Computed values

Task: estimate the r2SCAN meta-GGA result for cubic NiGaGe (space group F-43m) (spin-orbit: if heavy).
Answer: α²F-weighted log-average phonon energy from r2SCAN, including any correction for SOC 15.4 meV, London magnetic penetration depth of the defect-free crystal (r2SCAN plus any SOC correction) 32 nm, intrinsic coherence length ξ0 (r²SCAN, SOC-corrected where applicable) 1274 nm and product λ⟨ω²⟩ of EPC constant and mean square phonon frequency in r2SCAN, with any SOC correction 158 meV²

Q: What does DFT (PBEsol) give for a (110)-oriented surface of cubic DyPdAgZn (space group F-43m)?
A: The WF is 3.77 eV.